Simulation summary

B3LYP-D4/C-PCM run on second intermediate in the aqueous cleavage of the Si-O bond of Si(OH)3-OPO(OH)2 (a cluster model of phosphosilicate glass) by acid hydrolysis with H3O⁺, 3 further explicit waters, etchant at 1 mol/L, associative path; at this point: adduct finished: Si–O distance to the leaving group = 1.823 Å